Computed values

According to r2SCAN, monoclinic Sr2CaPtO6 (P21/c, no. 14) (for T = 600 K) has a lattice thermal conductivity (a) of 1.3 W/(m K), a lattice thermal conductivity (b) of 1.4 W/(m K) and a lattice thermal conductivity (c) of 1.5 W/(m K).

According to r2SCAN, huntite-type YGa3(BO3)4 (R32) (at 600 K) has a lattice thermal conductivity (a) of 2.7 W/(m K), a lattice thermal conductivity (b) of 2.7 W/(m K) and a lattice thermal conductivity (c) of 3.3 W/(m K).